{"formula": "diamond cubic Si", "sg": "Fd-3m, cubic", "case": "Va_Si–B_Si, charge +1, C3v symmetry, local vibrational mode: the only one, 2-fold degenerate", "xc": "r2SCAN", "ν_harm [1/cm]": 692, "harmonic frequency calculated in the 64-atom host supercell with one k-point [1/cm]": 687, "ω_harm (defect B: ¹¹B → ¹⁰B) [1/cm]": 718}
{"formula": "α-cristobalite SiO2(101) surface with 4.9 single silanol groups per nm²", "case": "band of the O-H stretch of OH bonded to Si (one mode per cell) at the reacting site after the step O-H* + MoOCl4 → O-MoOCl3* + HCl, cell area 1.6 nm²", "xc": "PBEsol", "remark": "such values missed their lab check in r2SCAN+rVV10; the product may have lower forms", "ν̃_harm [1/cm]": 3701}